Si₂H₂S₃ (#114); r²SCAN+rVV10; formation enthalpy: -0.5 eV per atom
LaPd2Bi2 (P4/nmm); r²SCAN+rVV10; formation enthalpy: -0.7 eV per atom
Rb₃K₃Se₄S₂ (#189); r²SCAN+rVV10; formation enthalpy: -1.1 eV per atom
V₄O₇F₅ (#1); r²SCAN+U; formation enthalpy: -2.5 eV per atom
alpha-V₄As₃; DFT-r2SCAN; formation enthalpy: -0.6 eV per atom
LaPd₅Sb₂ (#71); DFT-r2SCAN; formation enthalpy: -0.7 eV per atom
TaVPd₄ (#12); DFT-r2SCAN; formation enthalpy: -0.4 eV per atom
K₄PuO₄ (#2); r²SCAN+rVV10; formation enthalpy: -2.1 eV per atom
Y₂ZnSn (#11); DFT-r2SCAN; formation enthalpy: -0.7 eV per atom
Sc₁₂HfIn₃ (#123); DFT-r2SCAN; formation enthalpy: -0.2 eV per atom
GeW₆O₁₈ (#38); r²SCAN+U; formation enthalpy: -2.1 eV per atom
BaInVF6 (P3m1); r²SCAN+U; formation enthalpy: -3.2 eV per atom
MnP₂O₇ (#176); r²SCAN+U; formation enthalpy: -2.2 eV per atom
EuTl2Sn (Cmcm); DFT-r2SCAN; formation enthalpy: -0.4 eV per atom
Tb₃AlC (#221); DFT-r2SCAN; formation enthalpy: -0.5 eV per atom
AgHg6F12 (R-3); DFT-r2SCAN; formation enthalpy: -1.5 eV per atom